Au1 Bi1 C2 Hf4 [P-6m2] by r²SCAN => bulk resistivity times mean free path along the axis where the product is largest 18.8 ×10⁻¹⁶ Ω m²
Ag3 Ga2 Sc4 [C2/m] by r²SCAN => bulk resistivity times mean free path along the axis where the product is largest 23.5 ×10⁻¹⁶ Ω m²